Within HSE06, Zn on B's site in BN (space group F-43m) (charge +1, spin 1, about C3v symmetry, nucleus: Zn with 4 N at 1.79 to 1.83 Å, part of the defect, 1.83 Å from the atom with the most spin) (remark: the isotropic part lacks core polarization) is found to have an isotropic hyperfine coupling constant of ⁶⁷Zn of -47.6 MHz and a Zn-67 anisotropic HFCC A_dip (A∥ = A_iso + 2A_dip) of -6.97 MHz. One NH3 molecule in amorphous SiOₓ with x = 1.75 (modelled as Si40O70) (at one cell's lowest site, centred 2.4 Å from the nearest atom of the undisturbed glass, closest contact N to Si 2.04 Å) was studied in r2SCAN+rVV10 (remark: not checked against measurements; the glass is a bond-switching model), where its solution energy (relative to the free gas, negative if bound) equals -0.71 eV and its E_sol(with ZPE) − E_sol(without ZPE) equals 0.15 eV. the reaction Al(MeCp)I2* → Al(MeCp)I* + I* on Al-terminated D023-ZrAl3(110) was studied in rev-vdW-DF2, where its Al-I separation at the saddle point for the dissociating bond equals 3.31 angstrom, its magnitude of the imaginary vibrational wavenumber at the saddle point, slab kept rigid equals 22 cm-1, its net Bader charge of the adsorbate at the transition state equals -1.22 e and its zero-point vibrational energy correction to the forward reaction barrier equals -0.01 eV. Within r2SCAN+rVV10, a gain peak (mostly the antisymmetric B-H stretch of BH2 bonded to Ge and Si) in the infrared difference spectrum (after less before, reacting groups only, field normal to the surface, 20 cm-1 line width) of the step BH3(g) + H* → BH2* + H2(g) (at a surface Ge atom next to Si) on hydrogen-terminated Si(001) 2×1 surface (cell covering 2.4 square nanometres) (remark: not checked against measurements; the product may have lower forms) is found to have an increase in IIR per cell, reported as one line of the same peak amplitude of 6.4 km/mol. Within transition-state theory with Eckart tunneling on PBE0-D3(BJ)//ωB97X-D3(BJ), the gas-phase silylation Ni(Me-amd)2 + SiH4 → Ni(Me-amd)(SiH3) + HMe-amd (HMe-amd: N,N'-dimethylacetamidine, Me-amd: N,N'-dimethylacetamidinate) (remark: not checked against measurements; needs a change of spin, so may be far slower) is found to have a log10 k (k in cm³ molecule⁻¹ s⁻¹, 100 °C, triplet path, high-pressure limit) of -21.1, a log10 k (k in cm³ molecule⁻¹ s⁻¹, 200 °C, triplet path, high-pressure limit) of -19.1, a log10 k (k in cm³ molecule⁻¹ s⁻¹, 300 °C, triplet path, high-pressure limit) of -17.8 and a log10 k (k in cm³ molecule⁻¹ s⁻¹, 400 °C, triplet path, high-pressure limit) of -16.8. Within ωB97X-D3(BJ), the saddle point for the gas-phase Sn(CH3)2F2 + HF → Sn(CH3)F3 + CH4 protonolysis reaction (on the S = 0 spin surface) is found to have a bond-forming H···C distance of 1.35 angstrom and a Mayer bond order of the forming H-C bond of 0.48. Within rev-vdW-DF2, the band of the O-H stretch of OH bonded to Si (one mode per cell) at the reacting site after the step O-H* + SiMe3(NMe2) → O-SiMe3* + HNMe2 on α-cristobalite SiO2(101) surface with 4.9 single silanol groups per nm² (cell covering 1.6 square nanometres) (remark: the product may have lower forms) is found to have a mean bond distance of the stretching bonds of 0.972 angstrom. Within HSE06, an Ir_Zn center in wurtzite ZnO (charge +1, spin 1, about Cs symmetry, nucleus: O with 4 Zn at 1.96 to 1.97 Å, 5.11 Å from the atom with the most spin, mean of 2 alike) is found to have a net p-electron spin within the atom's projector augmented-wave sphere of 0.004 electrons. Within LAK on r2SCAN geometries, an O atom (bonded to 1 Ga and 2 Zn; 3.08 Å from the defect) at an O vacancy (charge +2; the missing O was bonded to 3 Zn; nearest metals Zn at 1.8 Å, Zn at 1.9 Å, Ga at 3.0 Å, Ga at 3.1 Å and Ga at 3.2 Å) in a-GaZnO (Ga:Zn = 1:2) (remark: such values missed their lab check; a learned potential made the glass; includes a lasting rearrangement of the glass) is found to have a ¹⁷O quadrupolar coupling constant C_Q of 3.72 MHz. Within HSE06, a Be_Si center in beta-SiC (3C polytype, charge -1, spin 1/2, about C3v symmetry, nucleus: Si with 4 C at 1.88 to 1.89 Å, 3.47 Å from the atom with the most spin, mean of 3 alike) (remark: the isotropic part lacks core polarization) is found to have a ²⁹Si isotropic hyperfine coupling constant of 3.05 MHz and a silicon-29 dipolar hyperfine coupling constant (A∥ − A_iso)/2 of -0.34 MHz. The Ti_Hf–Y_Hf center in ordered Hf0.5Zr0.5O2 (space group Pc, no. 7) (polar orthorhombic phase, Hf and Zr in alternate (001) planes, charge 0, spin 1/2, about C1 symmetry, nucleus: Zr with 7 O at 2.03 to 2.29 Å, 2.27 Å from the atom with the most spin) was studied in HSE06 (remark: hardly checked against measurements for such a metal; a lower, rearranged state exists; the isotropic part lacks core polarization), where its axial hyperfine parameter b of ⁹¹Zr (defined by A∥ = a + 2b) equals -0.51 MHz. the aqueous cleavage of the Si-Si bond of SiF3-Si(SiH3)(GeH3)2 (a cluster model of SiGe) by F⁻ (3 further explicit waters, etchant at 1 mol/L, associative path) was studied in ωB97M-V/SMD//B3LYP-D4 (remark: this method missed its lab check; in ωB97M-V/SMD it lies below a neighboring minimum, so is no barrier from that side), where its free energy of the H-transfer transition state TS4 relative to the isolated reactants at 25 °C equals 0.9 kJ mol⁻¹. An O atom (bonded to 2 In and 2 Zn at 1.93 to 2.15 Å) in a-InGaZnO (In:Ga:Zn = 5:1:3) (quenched, defect-free, sample ID 5) was studied in LAK on r2SCAN geometries (remark: such values missed their lab check; a learned potential made the glass), where its ¹⁷O quadrupolar coupling constant C_Q equals 2.74 MHz. Within r2SCAN, TiSi2 (space group P6_222, no. 180) (C40, tension ∥ [10-10], all other σij = 0) is found to have a volumetric strain at a tensile strain of 15% of 10.9 %. Within r2SCAN, a Zn atom (neighbours O at 2.01, 2.01, 2.04, 2.11 and 2.16 Å; nearest metal Zn at 2.92 Å; 2.62 Å from the defect) at interstitial H (charge +1; as a hydroxyl; nearest metals Zn at 2.3 Å, Zn at 2.5 Å, Zn at 2.5 Å, Zn at 2.6 Å and Ga at 2.8 Å) in amorphous In-Ga-Zn oxide (In:Ga:Zn = 2:1:3) (remark: such values missed their lab check; a learned potential made the glass) is found to have a ⁶⁷Zn C_Q of 13.7 MHz and an electric field gradient asymmetry parameter of 0.74. Os migration by the vacancy mechanism in NiSi2 (space group Fm-3m) (on Ni's site, paired with a vacancy of Ni) was studied in r2SCAN (remark: this method missed its lab check), where its Ea for diffusion at constant cv equals 4.66 eV. The ligand transfer F* + GaCl3 → Cl* + GaFCl2, which hands Cl to a top Hf atom (originally bonded to 6 F) on HfF4(100) (1.52 nm² cell) was studied in ωB97M-V//r2SCAN+rVV10 (remark: r2SCAN+rVV10 missed its lab check on barriers; a higher saddle may lie on the way), where its forward activation barrier starting from the adsorbed reactant equals 0.43 eV, its energy of the transition state relative to the isolated reactants equals -0.93 eV, its Ea,rev (from the adsorbed products) equals 0.08 eV and its largest cumulative energy rise from any state to a later one on the reaction and desorption pathway equals 1.95 eV. Within HSE06-D3(BJ)//r2SCAN+rVV10, the etch step *GaBr + HBr(g) → *GaBr-Br + H (on 1 Sb), where Br is shared with Ga (HBr splitting its H-Br bond; once the site has reacted with 1 HBr) on bare GaSb(110) (1.58 nm² cell) (remark: not checked against measurements; a barrierless path may exist; a higher saddle may lie on the way; the molecule first splits at other atoms; the saddle covers only a later part of the step; the saddle covers only part of the step) is found to have an energy barrier for the reverse reaction of 0.07 eV. Within r2SCAN+rVV10, a single Si atom on a freestanding 1H-WS2 monolayer with one S vacancy in the top surface (landing site on approach from below) is found to have a net spin magnetisation of 0.00 μB. The type-B close-packed step edge with a triangular microfacet on the Ti-terminated (111) face of TiN (space group Fm-3m, no. 225) ((553) vicinal, 11.2 Å terraces, step height 1 layer, no reconstruction, 2nd-lowest-energy edge termination (PBEsol, midpoint μ), min. CN = 2 at Ti, N deficit 0.33 atoms/period vs bulk + terraces, mean of Ti sites with CN = 3 (r_cut = 2.53 Å)) was studied in PBEsol, where its z − z_bulk (z along the outward normal of the vicinal surface) equals -0.06 angstrom, its average change from bulk in the lengths of bonds to neighboring atoms equals -3.2 % and its centre of gravity of the occupied d states referenced to the Fermi energy equals -2.41 eV. The recoil ejection of AlBr from the surface of initially adsorbate-free Al(110) slab with Br added at an areal density of 2.2 nm⁻² (COM kick to AlBr along the outward normal, E_recoil = 2.786 eV, 7 Al-Al bonds to slab, group's Al at depth 2.31 Å from topmost atom, A_cell = 0.90 nm², T = 0 K, one run) was studied in r2SCAN molecular dynamics, where its surface-normal KE of AlBr at 23.44 fs equals 2.43 eV, its surface-normal KE of AlBr at 50.71 fs equals 1.76 eV, its surface-normal KE of AlBr at 81.88 fs equals 1.15 eV, its surface-normal KE of AlBr at 120.84 fs equals 0.71 eV, its surface-normal KE of AlBr at 167.59 fs equals 0.43 eV and its surface-normal KE of AlBr at 233.82 fs equals 0.27 eV. zinc-blende-type ZnO alloyed with Ca at a cation fraction of 16.7% (zero pressure, one Zn40Ca8O48 SQS) was studied in r2SCAN+rVV10, where its ECN(Zn) equals 4.0, its mean Zn bond length equals 1.973 angstrom, its ECN(Ca) equals 4.0, its mean Ca bond length equals 2.202 angstrom, its ECN(O) equals 3.8 and its mean O bond length equals 1.994 angstrom. an intermediate in the insertion channel leading to Ru(SiCl3)Cl(CO)3 in the gas-phase RuCl2(CO)3 + SiCl2 reaction (singlet state, old and new bonds both present) was studied in ωB97X-D3(BJ), where its Ru–Cl distance (bond broken in the reaction) equals 2.56 angstrom, its Mayer bond order for the ruthenium–chlorine bond that undergoes cleavage in the reaction equals 0.40, its Ru–Si distance (bond formed in the reaction) equals 2.29 angstrom, its Mayer bond order of the Ru–Si bond formed in the reaction equals 0.90, its Si–Cl distance (bond formed in the reaction) equals 2.15 angstrom and its Mayer bond order of the Si–Cl bond formed in the reaction equals 0.88. Within RPBE on r2SCAN geometries, solute La atoms in TaC (space group Fm-3m, no. 225) (chemical potentials bounded by the elemental phases or spontaneous vacancy formation, competing compounds not considered) (remark: the same calculation in r2SCAN missed its lab check) is found to have an equilibrium activation energy Q for diffusion via Ta vacancies in the Ta-rich limit, measured from its lowest-energy site of 7.25 eV and a C-rich equilibrium activation enthalpy of diffusion via V_Ta, with its most stable site as the zero of energy of 6.83 eV.